Calculations on Ga at the Al position in B2 AlIr [Pm-3m] (1 in 16) with PET-OMAD-S (machine-learned potential) yield a substitutional energy of 1.1 eV.